First-principles data

With scalar-relativistic LDA, we obtain for an isolated pair of neutral B and Ar atoms (lowest electronic state found, classical scattering by the repulsive part of the potential, by centre-of-mass energy) (remark: not checked against measurements) a momentum-transfer cross section (at 100 eV) of 2.04 Å², a momentum-transfer cross section (at 300 eV) of 1.01 Å², a momentum-transfer cross section (at 1000 eV) of 0.391 Å² and a momentum-transfer cross section (at 3000 eV) of 0.144 Å².